We ran r2SCAN on AlN (P6_3mc, hexagonal) (wurtzite structure, in shear on (10-10) along [-12-10], other stresses relaxed) and found that its strain normal to the shear plane at 21% shear strain is 2.9 %, its strain normal to the shear plane at 22.8% shear strain is 3.2 %, its strain normal to the shear plane at 24.5% shear strain is 3.5 %, its strain normal to the shear plane at 26.2% shear strain is 3.7 % and its strain normal to the shear plane at 28% shear strain is 3.9 %. We ran r2SCAN on an ordered alloy with As on 1 of 32 Si sites in Si (Fd-3m, cubic) (neutral Si31As cell of symmetry I-43m, in shear on (111) along [11-2], other stresses relaxed) and found that its strain normal to the shear plane at 1.4% shear strain is 0.0 %, its strain normal to the shear plane at 3.5% shear strain is 0.0 %, its strain normal to the shear plane at 7% shear strain is 0.3 %, its strain normal to the shear plane at 10.5% shear strain is 0.5 %, its strain normal to the shear plane at 14% shear strain is 0.5 % and its strain normal to the shear plane at 17.5% shear strain is 0.6 %. When an ordered alloy with Ga on 1 of 16 C sites in C (Fd-3m, cubic) (neutral C15Ga cell of symmetry F-43m, in shear on (111) along [11-2], other stresses relaxed) is calculated with r2SCAN, the strain normal to the shear plane at 1.4% shear strain is 0.0 %, the strain normal to the shear plane at 3.5% shear strain is 0.0 %, the strain normal to the shear plane at 7% shear strain is 0.0 %, the strain normal to the shear plane at 10.5% shear strain is 0.1 %, the strain normal to the shear plane at 14% shear strain is 0.3 % and the strain normal to the shear plane at 17.5% shear strain is 0.6 %. When an ordered alloy with S on 1 of 8 P sites in InP (F-43m, cubic) (neutral In8P7S cell of symmetry F-43m, in shear on (111) along [11-2], other stresses relaxed) is calculated with r2SCAN, the strain normal to the shear plane at 21% shear strain is 0.4 %, the strain normal to the shear plane at 24.5% shear strain is 0.1 %, the strain normal to the shear plane at 28% shear strain is -0.3 %, the strain normal to the shear plane at 31.5% shear strain is -0.7 %, the strain normal to the shear plane at 35% shear strain is -1.2 % and the strain normal to the shear plane at 38.5% shear strain is -1.8 %. When Rh (Fm-3m, cubic) (in shear on (111) along [1-10], other stresses relaxed) is calculated with r2SCAN, the strain normal to the shear plane at 1.4% shear strain is 0.0 %, the strain normal to the shear plane at 3.5% shear strain is 0.1 %, the strain normal to the shear plane at 7% shear strain is 0.4 %, the strain normal to the shear plane at 10.5% shear strain is 0.9 %, the strain normal to the shear plane at 12.2% shear strain is 1.2 % and the strain normal to the shear plane at 14% shear strain is 1.6 %.